Simulation summary

Task: estimate the r2SCAN result for Ba₂Au₃As (Fmmm).
Answer: average interband ε₂ between 800 and 2500 nm 18

Task: estimate the r2SCAN result for orthorhombic K₂SO₄.
Answer: mean Bader basin volume V_Bader of K 18.8 Å3, mean Bader basin volume V_Bader of S 3.5 Å3 and mean Bader basin volume V_Bader of O 16.6 Å3

Q: What does r2SCAN give for Ba₂NiZrS₅ (Cmc2₁)?
A: The antiferromagnetic-to-paramagnetic transition temperature is 51 K, the mean-field transition temperature TMF is 191 K, the Weiss temperature is -163 K, the magnon bandwidth W is 57 meV, the max. magnon speed is 33 km s⁻¹ and the spin-wave velocity along the slowest direction is 1.9 km s⁻¹.

Task: estimate the r2SCAN result for SrAu₂GaAl (P4/nmm).
Answer: plasma frequency 5.16 eV, root-mean-square Fermi velocity 7.18 ×10⁵ m/s, resistivity–mean free path product (ρλ) 13.6 ×10⁻¹⁶ Ω m², minimum plasma frequency 3.29 eV, Drude plasma energy (maximum over directions) 5.88 eV and product of bulk resistivity and mean free path (ρ0λ) along the optimal axis 10.6 ×10⁻¹⁶ Ω m²